Q: What does DFT (r2SCAN) give for the Ti_Al + O_i defect complex in Al (aluminum) in Fm3̄m (separated by 4.33 Å, 1 host atom adjacent to both, 4 Al around O, 108-site supercell)?
A: The shortest oxygen-aluminum distance is 1.87 angstrom.

Q: What does DFT (r2SCAN) give for the Σ9 (221)[11̄0] symmetric tilt grain boundary in CsCl-type NiAl doped with interstitial oxygen (1.35 solute atoms/nm²) (remark: a lower structure may exist)?
A: The minimum O-Al internuclear distance is 1.80 angstrom, the minimum O-Ni internuclear distance is 2.05 angstrom and the grain boundary expansion relative to the clean boundary, measured along the boundary normal is 0.05 angstrom.

Q: What does DFT (r2SCAN) give for the Al-terminated θ-CuAl2(110) / 27.8 O atoms per nm² / Al2-terminated θ-CuAl2(110) junction (listed from the bottom up, close-packed rows parallel) (remark: an idealized interface; a lower structure may exist)?
A: The minimum O-Al internuclear distance is 1.74 angstrom and the minimum O-Cu internuclear distance is 3.11 angstrom.